Cr2Ba2FrF11 (space group I4/mmm, no. 139) by r2SCAN with spin–orbit coupling => magnetic anisotropy constant -0.030 MJ/m³, magnetic anisotropy energy -0.026 meV per magnetic atom